| Crystal | Case | Functional | Remark | Result |
|---|---|---|---|---|
| elementary step chd* → cyclo[CH2CHCHCHCHCH]* + H* on Mo(110) with coadsorbed (CH3)3CN at 2.9 per nm² | 1.75 nm² cell, chd: 1,3-cyclohexadiene | harmonic transition-state theory on r2SCAN+rVV10//rev-vdW-DF2 | the same calculation in rev-vdW-DF2 missed its lab check on clean surfaces' barriers; any barrier to entering the layer is left out; may be too fast, as any rise to the separated fragments isn't counted | base-10 logarithm of the reaction probability per incident gas molecule at 300 °C, if not blocked by the layer 0.0 |
| m-hafnium oxide | Hf-site Zr next to Hf-site In, net charge -1 e | r2SCAN meta-GGA | - | net atomic charge from Bader analysis for one O atom 0.7 Å from the center of the defect -1.28 e; Bader charge of one O atom 2.4 Å from the defect center (lower value of the 2 types at that distance) -1.36 e; q_Bader(O) for one atom 2.4 Å from the defect center (higher of 2 distinct values at this distance) -1.29 e; net atomic charge from Bader analysis for one O atom 2.5 Å from the center of the defect -1.28 e; net atomic charge from Bader analysis for one Hf atom 2.7 Å from the center of the defect 2.64 e; Bader charge of one O atom 2.9 Å from the defect center (lower value of the 2 types at that distance) -1.36 e |
| α-AlF3(01-12) + 1 AlF3 | reaction Al* + 3 F* + 3 H2O(g) → Al(OH)3(g) + 3 HF(g) at the added Al atom (originally bonded to 5 F), 1.92 nm² surface cell | r2SCAN+rVV10 | this method missed its lab check on which materials etch | net reaction energy per atom removed 4.96 eV |
| beta-silicon carbide | Pt interstitial defect, 1×10²⁰ cm⁻³ of defects in the +2 charge state, neglecting phonon-carrier scattering | PBEsol (partly with r2SCAN force constants) + T-matrix and Boltzmann transport | the same calculation in r2SCAN missed its lab check on dopants that give free carriers; the defect's scattering is probably a little low; may not be converged in the phonon mesh; from a small supercell, whose images affect the defect strongly | lattice thermal conductivity κL at 200 K 139 W/(m K); lattice thermal conductivity κL at 400 K 104 W/(m K); lattice thermal conductivity κL at 600 K 83.0 W/(m K) |
| amorphous InGaZnO_x (In/Ga/Zn molar ratio 1/3/2) | Ga atom (neighbours O at 1.80, 1.85, 1.85 and 1.91 Å; nearest metal Zn at 2.85 Å; 2.08 Å from the defect) at an O vacancy (charge +2; the missing O was bonded to 3 Ga and 1 Zn; nearest metals Ga at 2.1 Å, Ga at 2.3 Å, Ga at 2.3 Å, Zn at 2.4 Å and Ga at 3.0 Å) | HSE06 on r2SCAN geometries | such values missed their lab check; a learned potential made the glass; the sign means little, as η is near 1 | ⁷¹Ga QCC (C_Q) -22.7 MHz; electric field gradient asymmetry parameter 0.94 |
| clean platinum (111) surface | ordered monolayer of the phosphonic acid C2H7O3P (R-PO(OH)2 → RPO3H* + ½ H2, R = ethyl) | optB88-vdW on rev-vdW-DF2 geometries | this kind of calculation missed its lab check; at one density or more, includes a rearrangement of the surface | most favourable monolayer density in terms of energy per molecule (of 3.75, 4.28 and 5) 3.75 molecules/nm² |
| single vanadium atom on the (111) face of silver | - | DFT (PBEsol) | the same calculation in r2SCAN+rVV10 missed its lab check on metal adatoms | adsorption energy relative to the free atom (negative = bound) -2.696 eV |
| amorphous SiO2 with 4.1 OH groups per square nanometer | reaction O-H* + O-B(OH)2* → (O)2B(OH)* + H2O (condensation; following O-H* + BCl3 → O-BCl2* + HCl and then O-BCl2* + H2O → O-BCl(OH)* + HCl and then O-BCl(OH)* + H2O → O-B(OH)2* + HCl; the grafted B is bonded to one O of the surface), 1.45 nm² surface cell | transition-state theory on ωB97M-V//r2SCAN+rVV10 with a CCSD(T) cluster correction | not checked against measurements; one patch of a glass that a learned potential made | log10(k/s⁻¹) at 100 °C 1.6; log10(k/s⁻¹) at 200 °C 3.8; log10(k/s⁻¹) at 300 °C 5.3; log10(k/s⁻¹) at 400 °C 6.3 |